clean monoclinic HfO$_{2}$(-111) slab, Hf atom (in Cl3Hf; bonded to 3 Cl, and to 2 O of the surface) of the adsorbed product of the step HfCl4 → HfCl3* + Cl*, surface coverage 0.76 nm⁻² by r²SCAN ΔSCF on r²SCAN+rVV10 geometries (remark: its lab check passed, but had no case like this; its calibration, in a metal, may not carry over; the product may have lower forms; less sure for a transition metal in a compound) → Hf 4f7/2 core ionization energy (relative to the vacuum level of the surface with no adsorbate, calibrated using one experimental peak) 22.23 eV